r²SCAN run on monoclinic Cr₅Se₈(101̄) surface (space group C2/m, #12) finished: work function = 5.68 eV